Rb5Zr2F13 in C2/m | r²SCAN shifted to the HSE06 gap | refractive index in the long-wavelength limit: 1.45 | optical permittivity ε_opt: 2.09 | n at 589 nm: 1.45 | optical birefringence (λ → ∞): 0.011 | optical birefringence at 589 nm: 0.012 | ν_d: 88
RbHBrF in Cm | r²SCAN+rVV10 shifted to the HSE06 gap | refractive index in the long-wavelength limit: 1.58 | optical permittivity ε_opt: 2.48 | n at 589 nm: 1.59 | optical birefringence (λ → ∞): 0.094 | optical birefringence at 589 nm: 0.099 | ν_d: 46
CsPuTeO6 in Imma | r²SCAN shifted to the HSE06 gap | refractive index in the long-wavelength limit: 2.02 | optical permittivity ε_opt: 4.07 | n at 589 nm: 2.16 | optical birefringence (λ → ∞): 0.175 | optical birefringence at 589 nm: 0.342 | photon energy at which the direct absorption coefficient reaches 1 μm⁻¹: 2.27 eV
In2(C2O4)(SeO3)2·4H2O in P-1 | r²SCAN+rVV10 shifted to the HSE06 gap | refractive index in the long-wavelength limit: 1.71 | optical permittivity ε_opt: 2.93 | n at 589 nm: 1.73 | optical birefringence (λ → ∞): 0.171 | optical birefringence at 589 nm: 0.181 | ν_d: 45
Ag3Sn2Si3P6 in I-43m | r²SCAN shifted to the HSE06 gap | refractive index in the long-wavelength limit: 4.39 | optical permittivity ε_opt: 19.3 | n at 589 nm: 4.07 | photon energy at which the direct absorption coefficient reaches 1 μm⁻¹: 0.55 eV | calculated absorption threshold measured from the band-gap energy: 0.04 eV | photon energy at which the direct absorption coefficient reaches 10 μm⁻¹: 0.90 eV
K2ReI2Br4 in C2/m | r²SCAN+rVV10 shifted to the HSE06 gap | refractive index in the long-wavelength limit: 2.07 | optical permittivity ε_opt: 4.28 | n at 589 nm: 2.22 | optical birefringence (λ → ∞): 0.128 | optical birefringence at 589 nm: 0.199 | photon energy at which the direct absorption coefficient reaches 1 μm⁻¹: 2.79 eV
K6OI2Cl2 in C2/m | r²SCAN+rVV10 shifted to the HSE06 gap | refractive index in the long-wavelength limit: 1.60 | optical permittivity ε_opt: 2.55 | n at 589 nm: 1.63 | optical birefringence (λ → ∞): 0.005 | optical birefringence at 589 nm: 0.007 | ν_d: 24
NiPuF6 in R-3 | r²SCAN+U shifted to the HSE06 gap | refractive index in the long-wavelength limit: 1.57 | optical permittivity ε_opt: 2.47 | n at 589 nm: 1.59 | optical birefringence (λ → ∞): 0.042 | optical birefringence at 589 nm: 0.046 | ν_d: 47
Co4TeO8 in P-1 | r²SCAN+U shifted to the HSE06 gap | refractive index in the long-wavelength limit: 2.16 | optical permittivity ε_opt: 4.66 | n at 589 nm: 2.35 | optical birefringence (λ → ∞): 0.364 | optical birefringence at 589 nm: 0.559 | photon energy at which the direct absorption coefficient reaches 1 μm⁻¹: 2.41 eV
Rb2LiCu3F12 in R-3m | r²SCAN shifted to the HSE06 gap | refractive index in the long-wavelength limit: 1.72 | optical permittivity ε_opt: 2.95 | n at 589 nm: 1.82 | optical birefringence (λ → ∞): 0.053 | optical birefringence at 589 nm: 0.108 | ν_d: 7.0
Cs2AuF6 in C2/m | r²SCAN shifted to the HSE06 gap | refractive index in the long-wavelength limit: 1.68 | optical permittivity ε_opt: 2.82 | n at 589 nm: 1.72 | optical birefringence (λ → ∞): 0.079 | optical birefringence at 589 nm: 0.115 | photon energy at which the direct absorption coefficient reaches 1 μm⁻¹: 2.68 eV
Ti8O13 in R-3 | r²SCAN+U shifted to the HSE06 gap | refractive index in the long-wavelength limit: 2.35 | optical permittivity ε_opt: 5.53 | n at 589 nm: 2.87 | optical birefringence (λ → ∞): 0.046 | optical birefringence at 589 nm: 0.211 | photon energy at which the direct absorption coefficient reaches 1 μm⁻¹: 1.84 eV
IrSbS in Pbca | r²SCAN shifted to the HSE06 gap | refractive index in the long-wavelength limit: 3.58 | optical permittivity ε_opt: 12.8 | n at 589 nm: 4.13 | optical birefringence (λ → ∞): 0.036 | optical birefringence at 589 nm: 0.102 | photon energy at which the direct absorption coefficient reaches 1 μm⁻¹: 2.40 eV
BaNi2(PO4)2 in R-3 | r²SCAN+U shifted to the HSE06 gap | refractive index in the long-wavelength limit: 1.74 | optical permittivity ε_opt: 3.04 | n at 589 nm: 1.76 | optical birefringence (λ → ∞): 0.009 | optical birefringence at 589 nm: 0.009 | ν_d: 58
Ba2AuP in R3m | r²SCAN+rVV10 shifted to the HSE06 gap | refractive index in the long-wavelength limit: 3.05 | optical permittivity ε_opt: 9.32 | n at 589 nm: 3.71 | optical birefringence (λ → ∞): 0.257 | optical birefringence at 589 nm: 1.220 | photon energy at which the direct absorption coefficient reaches 1 μm⁻¹: 1.33 eV
CaLuIO6 in P-31c | r²SCAN shifted to the HSE06 gap | refractive index in the long-wavelength limit: 1.82 | optical permittivity ε_opt: 3.32 | n at 589 nm: 1.85 | optical birefringence (λ → ∞): 0.077 | optical birefringence at 589 nm: 0.082 | ν_d: 45
Pb2UO5 in C2/c | r²SCAN shifted to the HSE06 gap | refractive index in the long-wavelength limit: 2.25 | optical permittivity ε_opt: 5.08 | n at 589 nm: 2.34 | optical birefringence (λ → ∞): 0.132 | optical birefringence at 589 nm: 0.143 | ν_d: 20
CrP2O6 in C2/c | r²SCAN+U shifted to the HSE06 gap | refractive index in the long-wavelength limit: 1.55 | optical permittivity ε_opt: 2.41 | n at 589 nm: 1.57 | optical birefringence (λ → ∞): 0.049 | optical birefringence at 589 nm: 0.050 | ν_d: 58
Cs2ReCl4F2 in C2/m | r²SCAN+rVV10 shifted to the HSE06 gap | refractive index in the long-wavelength limit: 1.75 | optical permittivity ε_opt: 3.08 | n at 589 nm: 1.79 | optical birefringence (λ → ∞): 0.142 | optical birefringence at 589 nm: 0.164 | ν_d: 29
K2BiMoO4(PO4) in Ibca | r²SCAN shifted to the HSE06 gap + spin-orbit coupling | refractive index in the long-wavelength limit: 1.84 | optical permittivity ε_opt: 3.38 | n at 589 nm: 1.88 | optical birefringence (λ → ∞): 0.032 | optical birefringence at 589 nm: 0.031 | ν_d: 27
C17H15NO4S in P-1 | r²SCAN+rVV10 shifted to the HSE06 gap | refractive index in the long-wavelength limit: 1.79 | optical permittivity ε_opt: 3.20 | n at 589 nm: 1.84 | optical birefringence (λ → ∞): 0.224 | optical birefringence at 589 nm: 0.258 | ν_d: 21
La2MnZnAs2O2 in P-4m2 | r²SCAN shifted to the HSE06 gap | refractive index in the long-wavelength limit: 2.95 | optical permittivity ε_opt: 8.72 | n at 589 nm: 3.52 | optical birefringence (λ → ∞): 0.240 | optical birefringence at 589 nm: 0.483 | photon energy at which the direct absorption coefficient reaches 1 μm⁻¹: 2.05 eV
BaNbF7 in Pa-3 | r²SCAN shifted to the HSE06 gap | refractive index in the long-wavelength limit: 1.62 | optical permittivity ε_opt: 2.64 | n at 589 nm: 1.64 | ν_d: 65 | photon energy at which the direct absorption coefficient reaches 1 μm⁻¹: 7.15 eV | calculated absorption threshold measured from the band-gap energy: 0.00 eV
Sb2Te2O7 in C2/m | r²SCAN+rVV10 shifted to the HSE06 gap | refractive index in the long-wavelength limit: 2.19 | optical permittivity ε_opt: 4.81 | n at 589 nm: 2.28 | optical birefringence (λ → ∞): 0.256 | optical birefringence at 589 nm: 0.296 | ν_d: 19